Computed values

Formula	System	Theory	¹¹⁵In nuclear quadrupole coupling constant [MHz]	Quadrupole asymmetry parameter	Local spin population from Voronoi analysis [electrons]	s-orbital spin population in the atom's PAW sphere [electrons]	PAW-sphere p spin population of the atom [electrons]	Atomic d spin population ρd (PAW sphere) [electrons]
bixbyite indium sesquioxide	fluorine–molybdenum complex (Fᵢ–Mo_In), charge +1, spin 1/2, on the In site with 6 O at a mean 2.19 Å, about C1 symmetry, nucleus: In with 6 O at 2.17 to 2.31 Å, 3.75 Å from the atom with the most spin	HSE06 hybrid DFT	181	0.44	0.004	0.002	0.002	0.001